Simulation summary

Task: estimate the CCSD(T)//ωB97X-D3(BJ) result for electron-impact ion-pair formation from gas-phase NOI giving NI⁺ and O⁻ (remark: not checked against measurements).
Answer: thermochemical threshold energy at 0 K 13.64 eV

Task: estimate the ωB97M-V//ωB97X-D3(BJ) result for the gas-phase electron–InF(NH2) collision process yielding the In(NH2)⁺ fragment ion, a neutral F atom and 2 free electrons (remark: not checked against measurements).
Answer: thermochemical threshold energy at 0 K 11.03 eV

Task: estimate the ωB97M-V//ωB97X-D3(BJ) result for the gas-phase dissociative electron attachment e⁻ + Zr(MeCp)Me(OMe) → Zr(MeCp)(OMe)⁻ + CH3 (remark: not checked against measurements; a ground state's spin is unsure).
Answer: thermochemical threshold energy at 0 K 2.68 eV

Q: What does ωB97M-V//ωB97X-D3(BJ) give for the gas-phase ion-pair formation e⁻ + RhCp(CO)(OH2) → RhCp(OH2)⁻ (as loosely held pieces) + CO⁺ + e⁻ (remark: not checked against measurements)?
A: The thermochemical threshold energy at 0 K is 15.76 eV.